Calculated properties

r2SCAN + Boltzmann transport with a constant mean free path gives LaNi2Sn2 (space group I4/mmm) (r2SCAN structure) (remark: this method missed its lab check) an ordinary low-field Hall coefficient RH for B ∥ a at 295 K (negative for electrons) of 2.51 ×10⁻¹⁰ m³/C, a RH (ordinary, B → 0, B ∥ c, T = 295 K, negative if electron-like) of 0.024 ×10⁻¹⁰ m³/C and a direction-averaged ordinary low-field Hall coefficient RH at 295 K (negative for electrons) of 1.68 ×10⁻¹⁰ m³/C. LAK + Boltzmann transport with a constant relaxation time predicts that GaRhZr (space group P-62m) (after r2SCAN structural relaxation) (remark: the same calculation in r2SCAN missed its lab check on Hall coefficients for a constant mean free path; so anisotropic that a polycrystal's value can lie far from the mean) has an ordinary low-field Hall coefficient RH for B ∥ a at 295 K (negative for electrons) of -1.75 ×10⁻¹⁰ m³/C, a RH (ordinary, B → 0, B ∥ c, T = 295 K, negative if electron-like) of 6.40 ×10⁻¹⁰ m³/C and a direction-averaged ordinary low-field Hall coefficient RH at 295 K (negative for electrons) of 0.970 ×10⁻¹⁰ m³/C. PBEsol + Boltzmann transport with a constant relaxation time predicts that CaPt2Ge2 (space group P4/nmm) (r2SCAN structure) (remark: the same calculation in r2SCAN missed its lab check on Hall coefficients for a constant mean free path; the mean Hall coefficient's sign depends on the scattering that is assumed; so anisotropic that a polycrystal's value can lie far from the mean) has an ordinary low-field Hall coefficient RH for B ∥ a at 295 K (negative for electrons) of -0.294 ×10⁻¹⁰ m³/C, a RH (ordinary, B → 0, B ∥ c, T = 295 K, negative if electron-like) of -0.555 ×10⁻¹⁰ m³/C and a direction-averaged ordinary low-field Hall coefficient RH at 295 K (negative for electrons) of -0.381 ×10⁻¹⁰ m³/C. PBEsol + Boltzmann transport with a constant mean free path gives Ru2SrGe2 (space group I4/mmm) (after r2SCAN structural relaxation) (remark: the same calculation in r2SCAN missed its lab check; the mean Hall coefficient's sign depends on the scattering that is assumed) an ordinary low-field Hall coefficient RH for B ∥ a at 295 K (negative for electrons) of -9.32 ×10⁻¹⁰ m³/C, a RH (ordinary, B → 0, B ∥ c, T = 295 K, negative if electron-like) of 8.06 ×10⁻¹⁰ m³/C and a direction-averaged ordinary low-field Hall coefficient RH at 295 K (negative for electrons) of -3.53 ×10⁻¹⁰ m³/C. LAK + Boltzmann transport with a constant mean free path gives Ni2TaGa (space group Fm-3m) (r2SCAN structure) (remark: the same calculation in r2SCAN missed its lab check; the lattice has imaginary phonons at 295 K in one or more functionals) a low-field Hall coefficient R0 at T = 295 K of 2.95 ×10⁻¹⁰ m³/C. LAK + Boltzmann transport with a constant mean free path predicts that SnHgSr (space group P63mc) (after r2SCAN structural relaxation) (remark: the same calculation in r2SCAN missed its lab check; its Fermi surface is small, so slight doping could change this greatly) has an ordinary low-field Hall coefficient RH for B ∥ a at 295 K (negative for electrons) of -18.4 ×10⁻¹⁰ m³/C, a RH (ordinary, B → 0, B ∥ c, T = 295 K, negative if electron-like) of -180 ×10⁻¹⁰ m³/C and a direction-averaged ordinary low-field Hall coefficient RH at 295 K (negative for electrons) of -72.3 ×10⁻¹⁰ m³/C. r2SCAN + SOC + Boltzmann transport with a constant relaxation time predicts that CdHf2 (space group I4/mmm) (after r2SCAN structural relaxation) (remark: the same calculation in r2SCAN missed its lab check on Hall coefficients for a constant mean free path; a component's sign depends on the scattering that is assumed) has an ordinary low-field Hall coefficient RH for B ∥ a at 295 K (negative for electrons) of 14.0 ×10⁻¹⁰ m³/C, a RH (ordinary, B → 0, B ∥ c, T = 295 K, negative if electron-like) of -0.071 ×10⁻¹⁰ m³/C and a direction-averaged ordinary low-field Hall coefficient RH at 295 K (negative for electrons) of 9.32 ×10⁻¹⁰ m³/C. r2SCAN + SOC + Boltzmann transport with a constant mean free path predicts that L12 YPt3 (space group Pm-3m) (r2SCAN structure) (remark: the same calculation in r2SCAN missed its lab check) has a low-field Hall coefficient R0 at T = 295 K of 3.01 ×10⁻¹⁰ m³/C. PBEsol + Boltzmann transport with a constant relaxation time predicts that Ga3Ta5 (space group I4/mcm) (after r2SCAN structural relaxation) (remark: the same calculation in r2SCAN missed its lab check on Hall coefficients for a constant mean free path; so anisotropic that a polycrystal's value can lie far from the mean) has an ordinary low-field Hall coefficient RH for B ∥ a at 295 K (negative for electrons) of 6.28 ×10⁻¹⁰ m³/C, a RH (ordinary, B → 0, B ∥ c, T = 295 K, negative if electron-like) of 3.28 ×10⁻¹⁰ m³/C and a direction-averaged ordinary low-field Hall coefficient RH at 295 K (negative for electrons) of 5.28 ×10⁻¹⁰ m³/C. r2SCAN + SOC + Boltzmann transport with a constant mean free path gives ZrLiSe2 (space group P-3m1) (after r2SCAN structural relaxation) (remark: the same calculation in r2SCAN missed its lab check; the lattice has imaginary phonons at 295 K in one or more functionals; so anisotropic that a polycrystal's value can lie far from the mean) an ordinary low-field Hall coefficient RH for B ∥ a at 295 K (negative for electrons) of -2.14 ×10⁻¹⁰ m³/C, a RH (ordinary, B → 0, B ∥ c, T = 295 K, negative if electron-like) of -3.89 ×10⁻¹⁰ m³/C and a direction-averaged ordinary low-field Hall coefficient RH at 295 K (negative for electrons) of -2.72 ×10⁻¹⁰ m³/C. PBEsol + Boltzmann transport with a constant mean free path predicts that hcp Zn (space group P63/mmc) (after r2SCAN structural relaxation) (remark: the same calculation in r2SCAN missed its lab check; a component's sign depends on the scattering that is assumed) has an ordinary low-field Hall coefficient RH for B ∥ a at 295 K (negative for electrons) of 0.641 ×10⁻¹⁰ m³/C, a RH (ordinary, B → 0, B ∥ c, T = 295 K, negative if electron-like) of 3.13 ×10⁻¹⁰ m³/C and a direction-averaged ordinary low-field Hall coefficient RH at 295 K (negative for electrons) of 1.47 ×10⁻¹⁰ m³/C. r2SCAN + SOC + Boltzmann transport with a constant mean free path predicts that TaRhTe4 (space group Pmn21) (r2SCAN structure, axes a < b < c) (remark: the same calculation in r2SCAN missed its lab check; without dispersion, so weakly bound layers or chains may lie too far apart; its Fermi surface is small, so slight doping could change this greatly; so anisotropic that a polycrystal's value can lie far from the mean) has an ordinary low-field Hall coefficient RH for B ∥ a at 295 K (negative for electrons) of 476 ×10⁻¹⁰ m³/C, an ordinary Hall effect (OHE) coefficient in a weak b-axis magnetic field at 295 K (negative for electrons) of 197 ×10⁻¹⁰ m³/C, a RH (ordinary, B → 0, B ∥ c, T = 295 K, negative if electron-like) of -18.2 ×10⁻¹⁰ m³/C and a direction-averaged ordinary low-field Hall coefficient RH at 295 K (negative for electrons) of 218 ×10⁻¹⁰ m³/C. r2SCAN + Boltzmann transport with a constant relaxation time predicts that δ′-Ti2N (space group I41/amd) (after r2SCAN structural relaxation) (remark: this method missed its lab check on Hall coefficients for a constant mean free path; the mean Hall coefficient's sign depends on the scattering that is assumed) has an ordinary low-field Hall coefficient RH for B ∥ a at 295 K (negative for electrons) of -1.07 ×10⁻¹⁰ m³/C, a RH (ordinary, B → 0, B ∥ c, T = 295 K, negative if electron-like) of 0.220 ×10⁻¹⁰ m³/C and a direction-averaged ordinary low-field Hall coefficient RH at 295 K (negative for electrons) of -0.642 ×10⁻¹⁰ m³/C. r2SCAN + SOC + Boltzmann transport with a constant mean free path gives Pd5HgSe (space group P4/mmm) (r2SCAN structure) (remark: the same calculation in r2SCAN missed its lab check; a component's sign depends on the scattering that is assumed) an ordinary low-field Hall coefficient RH for B ∥ a at 295 K (negative for electrons) of 7.10 ×10⁻¹⁰ m³/C, a RH (ordinary, B → 0, B ∥ c, T = 295 K, negative if electron-like) of -3.72 ×10⁻¹⁰ m³/C and a direction-averaged ordinary low-field Hall coefficient RH at 295 K (negative for electrons) of 3.49 ×10⁻¹⁰ m³/C. r2SCAN + Boltzmann transport with a constant relaxation time predicts that Al3Ni2La (space group Cmcm) (r2SCAN-optimized geometry, lattice parameters a > b > c) (remark: this method missed its lab check on Hall coefficients for a constant mean free path; the mean Hall coefficient's sign depends on the scattering that is assumed) has an ordinary low-field Hall coefficient RH for B ∥ a at 295 K (negative for electrons) of 4.72 ×10⁻¹⁰ m³/C, an ordinary Hall effect (OHE) coefficient in a weak b-axis magnetic field at 295 K (negative for electrons) of 3.60 ×10⁻¹⁰ m³/C, a RH (ordinary, B → 0, B ∥ c, T = 295 K, negative if electron-like) of -5.21 ×10⁻¹⁰ m³/C and a direction-averaged ordinary low-field Hall coefficient RH at 295 K (negative for electrons) of 1.04 ×10⁻¹⁰ m³/C. r2SCAN + Boltzmann transport with a constant mean free path predicts that B2 MgY (space group Pm-3m) (after r2SCAN structural relaxation) (remark: this method missed its lab check; the mean Hall coefficient's sign depends on the scattering that is assumed) has a low-field Hall coefficient R0 at T = 295 K of 1.78 ×10⁻¹⁰ m³/C. r2SCAN + Boltzmann transport with a constant relaxation time predicts that CdPt2Ca2 (space group Immm) (relaxed using the r2SCAN functional, a the shortest axis and c the longest) (remark: this method missed its lab check on Hall coefficients for a constant mean free path) has an ordinary low-field Hall coefficient RH for B ∥ a at 295 K (negative for electrons) of -0.785 ×10⁻¹⁰ m³/C, an ordinary Hall effect (OHE) coefficient in a weak b-axis magnetic field at 295 K (negative for electrons) of -1.43 ×10⁻¹⁰ m³/C, a RH (ordinary, B → 0, B ∥ c, T = 295 K, negative if electron-like) of -0.872 ×10⁻¹⁰ m³/C and a direction-averaged ordinary low-field Hall coefficient RH at 295 K (negative for electrons) of -1.03 ×10⁻¹⁰ m³/C. PBEsol + Boltzmann transport with electron-phonon scattering gives GaPdLi2 (space group F-43m) (remark: the same calculation in r2SCAN missed its lab check on Hall coefficients for a constant mean free path) a low-field Hall coefficient R0 at T = 295 K of 0.742 ×10⁻¹⁰ m³/C and a lattice-scattering-limited Hall mobility at 295 K of 9.0 cm²/(V s). LAK + Boltzmann transport with a constant relaxation time gives Nb5GaSn2 (space group I4/mcm) (r2SCAN structure) (remark: the same calculation in r2SCAN missed its lab check on Hall coefficients for a constant mean free path) an ordinary low-field Hall coefficient RH for B ∥ a at 295 K (negative for electrons) of 3.06 ×10⁻¹⁰ m³/C, a RH (ordinary, B → 0, B ∥ c, T = 295 K, negative if electron-like) of -17.3 ×10⁻¹⁰ m³/C and a direction-averaged ordinary low-field Hall coefficient RH at 295 K (negative for electrons) of -3.74 ×10⁻¹⁰ m³/C. PBEsol + Boltzmann transport with a constant mean free path predicts that Rh3Sc (space group Pm-3m) (after r2SCAN structural relaxation) (remark: the same calculation in r2SCAN missed its lab check; the mean Hall coefficient's sign depends on the scattering that is assumed) has a low-field Hall coefficient R0 at T = 295 K of -0.243 ×10⁻¹⁰ m³/C. r2SCAN + Boltzmann transport with a constant relaxation time gives InNi2La (space group Pmma) (relaxed using the r2SCAN functional, b the shortest axis and c the longest) (remark: this method missed its lab check on Hall coefficients for a constant mean free path) an ordinary low-field Hall coefficient RH for B ∥ a at 295 K (negative for electrons) of 1.80 ×10⁻¹⁰ m³/C, an ordinary Hall effect (OHE) coefficient in a weak b-axis magnetic field at 295 K (negative for electrons) of -5.33 ×10⁻¹⁰ m³/C, a RH (ordinary, B → 0, B ∥ c, T = 295 K, negative if electron-like) of -0.160 ×10⁻¹⁰ m³/C and a direction-averaged ordinary low-field Hall coefficient RH at 295 K (negative for electrons) of -1.23 ×10⁻¹⁰ m³/C. r2SCAN + SOC + Boltzmann transport with a constant mean free path gives RhScSi2 (space group Pnma) (relaxed using the r2SCAN functional, b the shortest axis and c the longest) (remark: the same calculation in r2SCAN missed its lab check; may not be converged; so anisotropic that a polycrystal's value can lie far from the mean) an ordinary low-field Hall coefficient RH for B ∥ a at 295 K (negative for electrons) of -9.35 ×10⁻¹⁰ m³/C, an ordinary Hall effect (OHE) coefficient in a weak b-axis magnetic field at 295 K (negative for electrons) of -0.713 ×10⁻¹⁰ m³/C, a RH (ordinary, B → 0, B ∥ c, T = 295 K, negative if electron-like) of 11.8 ×10⁻¹⁰ m³/C and a direction-averaged ordinary low-field Hall coefficient RH at 295 K (negative for electrons) of 0.577 ×10⁻¹⁰ m³/C. r2SCAN + SOC + Boltzmann transport with a constant mean free path gives CrB-type SrSi (after r2SCAN structural relaxation, unit cell with c < a < b) (remark: the same calculation in r2SCAN missed its lab check; the mean Hall coefficient's sign depends on the scattering that is assumed; so anisotropic that a polycrystal's value can lie far from the mean) an ordinary low-field Hall coefficient RH for B ∥ a at 295 K (negative for electrons) of -19.8 ×10⁻¹⁰ m³/C, an ordinary Hall effect (OHE) coefficient in a weak b-axis magnetic field at 295 K (negative for electrons) of 15.5 ×10⁻¹⁰ m³/C, a RH (ordinary, B → 0, B ∥ c, T = 295 K, negative if electron-like) of -6.94 ×10⁻¹⁰ m³/C and a direction-averaged ordinary low-field Hall coefficient RH at 295 K (negative for electrons) of -3.73 ×10⁻¹⁰ m³/C. PBEsol + Boltzmann transport with a constant mean free path predicts that beta-ZnPd (space group P4/mmm) (after r2SCAN structural relaxation) (remark: the same calculation in r2SCAN missed its lab check; the mean Hall coefficient's sign depends on the scattering that is assumed; so anisotropic that a polycrystal's value can lie far from the mean) has an ordinary low-field Hall coefficient RH for B ∥ a at 295 K (negative for electrons) of -0.404 ×10⁻¹⁰ m³/C, a RH (ordinary, B → 0, B ∥ c, T = 295 K, negative if electron-like) of 0.732 ×10⁻¹⁰ m³/C and a direction-averaged ordinary low-field Hall coefficient RH at 295 K (negative for electrons) of -0.025 ×10⁻¹⁰ m³/C. r2SCAN + SOC + Boltzmann transport with a constant relaxation time gives Cd2PdLa (space group Cmcm) (r2SCAN-relaxed structure, a < c < b) (remark: the same calculation in r2SCAN missed its lab check on Hall coefficients for a constant mean free path; a component's sign depends on the scattering that is assumed; so anisotropic that a polycrystal's value can lie far from the mean) an ordinary low-field Hall coefficient RH for B ∥ a at 295 K (negative for electrons) of -0.420 ×10⁻¹⁰ m³/C, an ordinary Hall effect (OHE) coefficient in a weak b-axis magnetic field at 295 K (negative for electrons) of 3.64 ×10⁻¹⁰ m³/C, a RH (ordinary, B → 0, B ∥ c, T = 295 K, negative if electron-like) of 2.81 ×10⁻¹⁰ m³/C and a direction-averaged ordinary low-field Hall coefficient RH at 295 K (negative for electrons) of 2.01 ×10⁻¹⁰ m³/C. LAK + Boltzmann transport with a constant relaxation time gives HfSb2 (space group Pnnm) (r2SCAN structure, axes c < a < b) (remark: the same calculation in r2SCAN missed its lab check on Hall coefficients for a constant mean free path; the mean Hall coefficient's sign depends on the scattering that is assumed; so anisotropic that a polycrystal's value can lie far from the mean) an ordinary low-field Hall coefficient RH for B ∥ a at 295 K (negative for electrons) of -9.30 ×10⁻¹⁰ m³/C, an ordinary Hall effect (OHE) coefficient in a weak b-axis magnetic field at 295 K (negative for electrons) of -13.0 ×10⁻¹⁰ m³/C, a RH (ordinary, B → 0, B ∥ c, T = 295 K, negative if electron-like) of -50.7 ×10⁻¹⁰ m³/C and a direction-averaged ordinary low-field Hall coefficient RH at 295 K (negative for electrons) of -24.3 ×10⁻¹⁰ m³/C. r2SCAN + Boltzmann transport with a constant relaxation time predicts that Nb5Ge3 (space group I4/mcm) (r2SCAN structure) (remark: this method missed its lab check on Hall coefficients for a constant mean free path) has an ordinary low-field Hall coefficient RH for B ∥ a at 295 K (negative for electrons) of -11.0 ×10⁻¹⁰ m³/C, a RH (ordinary, B → 0, B ∥ c, T = 295 K, negative if electron-like) of -5.74 ×10⁻¹⁰ m³/C and a direction-averaged ordinary low-field Hall coefficient RH at 295 K (negative for electrons) of -9.25 ×10⁻¹⁰ m³/C. HSE06 + Boltzmann transport with a constant mean free path predicts that Rh3Se8 (space group R-3) (r2SCAN structure) (remark: the same calculation in r2SCAN missed its lab check; so anisotropic that a polycrystal's value can lie far from the mean) has an ordinary low-field Hall coefficient RH for B ∥ a at 295 K (negative for electrons) of -17.7 ×10⁻¹⁰ m³/C, a RH (ordinary, B → 0, B ∥ c, T = 295 K, negative if electron-like) of -12.5 ×10⁻¹⁰ m³/C and a direction-averaged ordinary low-field Hall coefficient RH at 295 K (negative for electrons) of -15.9 ×10⁻¹⁰ m³/C. RPBE + Boltzmann transport with electron-phonon scattering gives B2 CuY (remark: the same calculation in r2SCAN missed its lab check on Hall coefficients for a constant mean free path) a low-field Hall coefficient R0 at T = 295 K of 1.83 ×10⁻¹⁰ m³/C and a lattice-scattering-limited Hall mobility at 295 K of 11 cm²/(V s). PBEsol + Boltzmann transport with a constant relaxation time predicts that Ni2Y (space group Fd-3m) (after r2SCAN structural relaxation) (remark: the same calculation in r2SCAN missed its lab check on Hall coefficients for a constant mean free path; the mean Hall coefficient's sign depends on the scattering that is assumed) has a low-field Hall coefficient R0 at T = 295 K of 2.79 ×10⁻¹⁰ m³/C. r2SCAN + Boltzmann transport with a constant relaxation time gives NaBa2O (space group Cmme) (r2SCAN structure, axes a < c < b) (remark: this method missed its lab check on Hall coefficients for a constant mean free path; without dispersion, so weakly bound layers or chains may lie too far apart) an ordinary low-field Hall coefficient RH for B ∥ a at 295 K (negative for electrons) of 5.35 ×10⁻¹⁰ m³/C, an ordinary Hall effect (OHE) coefficient in a weak b-axis magnetic field at 295 K (negative for electrons) of -6.95 ×10⁻¹⁰ m³/C, a RH (ordinary, B → 0, B ∥ c, T = 295 K, negative if electron-like) of -6.72 ×10⁻¹⁰ m³/C and a direction-averaged ordinary low-field Hall coefficient RH at 295 K (negative for electrons) of -2.78 ×10⁻¹⁰ m³/C. r2SCAN + Boltzmann transport with a constant mean free path predicts that NaHg2 (space group P6/mmm) (r2SCAN structure) (remark: this method missed its lab check; the lattice has imaginary phonons at 295 K in one or more functionals; a component's sign depends on the scattering that is assumed; the bands' parts of the mean Hall coefficient nearly cancel, so unequal scattering could change even its sign) has an ordinary low-field Hall coefficient RH for B ∥ a at 295 K (negative for electrons) of -0.776 ×10⁻¹⁰ m³/C, a RH (ordinary, B → 0, B ∥ c, T = 295 K, negative if electron-like) of 0.544 ×10⁻¹⁰ m³/C and a direction-averaged ordinary low-field Hall coefficient RH at 295 K (negative for electrons) of -0.336 ×10⁻¹⁰ m³/C.